| formula | symmetry | case | experiment | functional | result |
|---|---|---|---|---|---|
| spinel CdCr2S4 | Fd-3m, cubic | transition: Curie | Curie-Weiss temperature = 156 K (spinel) | r2SCAN+rVV10 fit to orders | Curie-Weiss temperature from energy mapping 238 K; magnon band width W_mag (fit to spin configurations) 65 meV; spin wave stiffness coefficient from exchange constants fitted to spin configurations 40 meV Å² |
| CrSCl | Pmma, orthorhombic | transition: Néel | - | r2SCAN+rVV10 fit to orders | Curie-Weiss temperature from energy mapping -509 K; magnon band width W_mag (fit to spin configurations) 141 meV; spin-wave velocity (total-energy mapping) 38.0 km s⁻¹ |
| MnO | F-43m | transition: Néel | MnO (fcc, Fm-3m): Curie-Weiss temperature = -610 K | r2SCAN+U fit to orders | Curie-Weiss temperature from energy mapping -1131 K; magnon band width W_mag (fit to spin configurations) 54 meV |
| CoReO4Br | P63mc, hexagonal | transition: Curie | - | r2SCAN fit to orders | Curie-Weiss temperature from energy mapping 20 K; magnon band width W_mag (fit to spin configurations) 5 meV; spin wave stiffness coefficient from exchange constants fitted to spin configurations 13 meV Å² |
| Mn2TiO6 | P42/mnm, tetragonal | transition: Néel | - | r2SCAN+U fit to orders | Curie-Weiss temperature from energy mapping -79 K |
| MnFeCrS4 | Imma, orthorhombic | transition: Curie | - | r2SCAN fit to orders | Curie-Weiss temperature from energy mapping -1246 K |
| NaScV3O5 | Pmc21, orthorhombic | transition: Néel | - | r2SCAN+U fit to orders | Curie-Weiss temperature from energy mapping -1583 K |